Au4SrBa(100) surface (No. 71), film thickness 4.7 Å
functional: HSE06 hybrid DFT
remark: doubtful: it includes the strain energy of another functional's geometry
specific surface energy: 0.62 J/m²

Ag2MgSiSe4 (No. 121), Cu substitutional on Ag (CuAg), x_Cu = 25%
functional: optB88-vdW
theoretical largest energy gap near the Fermi level: 0.557 eV
theoretical E_LUMO − E_HOMO: 0.557 eV

Sn2InNi8 (No. 71)
functional: HSE06 hybrid DFT
theoretical band gap: 0.00 eV

L12 Ru3Nb, Au substitutional on Ru (AuRu), 1 out of 24
functional: DFT (PBEsol)
substitution energy E_sub: -0.22 eV

Al3AsP2 (Cc)
functional: GFN1-xTB (tight binding)
polycrystalline longitudinal sound velocity: 6.437 km s⁻¹
polycrystalline shear wave velocity: 3.544 km s⁻¹
Debye temperature from elastic wave velocities: 423.5 K

Ta3Hf2 (No. 12)
functional: r²SCAN+rVV10+SOC
remark: doubtful: it includes the strain energy of another functional's geometry
E_form: 0.12 eV/atom

AgRuF6 (No. 163), O substitutional on F (OF), x_O = 8.33%
functional: r2SCAN meta-GGA
total spin magnetic moment of the cell: 5 μ_B
maximum local spin moment: 1.779 μ_B

Sc4GeTe3 (No. 65), I substitutional on Te (ITe) (site 2 of 2), 1 out of 12
functional: HSEsol
electronic DOS in a window of about ±0.4 eV centered on the Fermi energy: 0.400 states/eV per atom

NiCa6As2 (No. 189)
functional: PET-OMat-S (machine-learned potential)
lowest Γ-point phonon frequency excluding acoustic modes (imaginary reported as negative): 68.98 1/cm

SnYMg14 (No. 187), neutral Mg-site vacancy (VMg) (next to 10 Mg and 2 Sn), 32-atom simulation cell
functional: r2SCAN meta-GGA
mean outward relaxation of the nearest neighbours around the defect: -0.017 angstrom
largest displacement of a host atom: 0.159 angstrom

rhombohedral perovskite potassium niobate
functional: HSE06 hybrid DFT
theoretical largest energy gap near the Fermi level: 3.499 eV
theoretical E_LUMO − E_HOMO: 3.499 eV

TiPt2CuAl2 (P2/m), (110) surface, 7.5 Å film
functional: HSEsol
remark: doubtful: it includes the strain energy of another functional's geometry
specific surface energy: 1.35 J/m²

VNb4C2N3 (No. 156), neutral Nb-site vacancy (v_{Nb}) (site 4 of 4), 40-atom simulation cell
functional: r²SCAN+D3(BJ)
electronic DOS in a window of about ±0.4 eV centered on the Fermi energy: 0.397 states/eV per atom

Tl3Na2Br5(110) surface (No. 12), film thickness 8.4 Å
functional: GAM
remark: doubtful: it includes the strain energy of another functional's geometry
specific surface energy: 0.22 J/m²

AgTi3S6(11-20) surface (No. 148), film thickness 8.8 Å
functional: r²SCAN+D3(BJ)-ATM
work function Φ: 5.36 eV

CrF5 (chromium pentafluoride) (No. 57)
functional: EV93
maximum local spin moment: 0.962 μ_B

La2Ni2Zn (Immm)
functional: r²SCAN+rVV10+SOC
electronic DOS in a window of about ±0.4 eV centered on the Fermi energy: 0.748 states/eV per atom

TiSnS2Se2 (Imm2)
functional: r²SCAN+rVV10
electronic DOS in a window of about ±0.4 eV centered on the Fermi energy: 0.186 states/eV per atom

Ca3SrBa4Te8 (No. 166)
functional: PET-MAD-S 1.6 (machine-learned potential)
cell volume per atom: 38.5 Å^3/atom

CuCsF3(100) surface (No. 140), film thickness 6.5 Å
functional: r²SCAN+SOC
remark: doubtful: it includes the strain energy of another functional's geometry
specific surface energy: 0.29 J/m²

AuCa2O2Cl (No. 166)
functional: HSE06 hybrid DFT
theoretical band gap: 4.04 eV

Al9Ni4Pt2 (R3)
functional: HSE12
electronic DOS in a window of about ±0.4 eV centered on the Fermi energy: 0.183 states/eV per atom
energy relative to the composition-weighted average of Al3Ni2 and Al3Pt2 in their P-3m1 forms: 11.72 meV atom⁻¹

Sn2Pb2SeTe3 (No. 160)
functional: PET-OMat-S (machine-learned potential)
single-crystal elastic constant C44: 10.45 GPa
Poisson's ratio (Voigt–Reuss–Hill average): 0.328

Mg2GeO4 (magnesium orthogermanate) (No. 70), (001) surface plane, film thickness 10.8 Å
functional: HISS
theoretical lowest direct bandgap: 5.618 eV
expt.: Mg2GeO4 (spinel, Fd-3m): optical gap = 5.1 eV (film, spectroscopic ellipsometry)

AlWO4 (No. 12), Hf substitutional on Al (HfAl), 1 out of 6
functional: HSE06 hybrid DFT
remark: doubtful: it includes the strain energy of another functional's geometry
substitution energy E_sub: 0.28 eV

Mn2FeSn (F-43m), (110) surface, 4.2 Å film
functional: HSE06 hybrid DFT
remark: doubtful: it includes the strain energy of another functional's geometry
specific surface energy: 0.57 J/m²

Nb6Cr7 (R-3m), (10-11) surface, 4.2 Å film
functional: DFT (PBEsol)
work function Φ: 3.79 eV

Al4GaInSb6 (No. 1), Ge substitutional on Al (GeAl) (site 3 of 4), 1 out of 8
functional: DFT (PBEsol)
theoretical E_LUMO − E_HOMO: 0.000 eV

Ga3Al2As2Sb3 (I-4m2), (100) surface, 6.3 Å film
functional: HLE17
remark: doubtful: the cells may differ in a second way, such as a distortion that only some of them made, so their differences needn't come from the stated change
electron affinity χ: 5.22 eV

Ti2HfSe6 (No. 162)
functional: r²SCAN+D3(BJ)
electronic DOS in a window of about ±0.2 eV centered on the Fermi energy: 0.127 states/eV per atom

MoW2Ta(010) surface (No. 44), film thickness 4.5 Å
functional: r2SCAN meta-GGA
work function Φ: 4.56 eV

TaPt3TeSe7, freestanding sheet
functional: HSE06 hybrid DFT
remark: doubtful
work function Φ: 4.65 eV